Within rev-vdW-DF2, a bilayer of WSiGeN4 (N-Si-N-W-N-Ge-N from the bottom) on MoSi2N4 in AbBcBbA CbBaBbC stacking (stacking notation starts at the bottom, capitals mark anions, common in-plane lattice imposed on the layers) (remark: not checked against measurements) is found to have a valence band maximum relative to the vacuum above of -5.846 eV and a conduction band minimum relative to the vacuum above of -4.495 eV.

interstitial O in amorphous In-Ga oxide (In:Ga = 1:1) (charge 0, as a peroxide ion, with O bonded to In at 2.26 Å, In at 2.31 Å, In at 2.41 Å, and O bonded to In at 2.16 Å, In at 2.30 Å) was studied in r²SCAN (remark: a learned potential made the glass), where its O-O bond length equals 1.465 Å, its highest harmonic wavenumber of the defect's atoms, with the host held equals 908 cm-1 and its mean Bader charge of that O equals -0.71 e.

The reaction SiH3* → SiH2* + H* (decomposition of an adsorbed fragment; the group's H moves to a surface Al atom that is three or more bonds from its site, and its Si atom bonds to a surface N atom that is two bonds from its site) at two bonded surface atoms (Al-H and N-SiH3) on otherwise clean AlN(10-10) (1.23 nm² cell) was studied in transition-state theory on rev-vdW-DF2//r2SCAN+rVV10 (remark: r2SCAN+rVV10 missed its lab check on barriers), where its log10 of the rate constant of crossing the barrier in s⁻¹ (1100 °C) equals 8.7, its log10 of the rate constant of crossing the barrier in s⁻¹ (1350 °C) equals 9.4 and its log10 of the rate constant of crossing the barrier in s⁻¹ (1600 °C) equals 9.8.

the Ge-O hydrolysis step in acidic wet etching of SiGe (modeled by the Ge(SiH3)3-OH cluster) with aqueous H3O⁺ (extra explicit waters: 3, etchant: 1 M, mechanism: associative) was studied in PBE0-D3(BJ)/SMD//B3LYP-D4 (remark: this method missed its lab check; a structure keeps a stray imaginary mode), where its Gibbs energy of the intermediate relative to the separated reactants (adduct, 25 °C) equals 23.4 kJ/mol.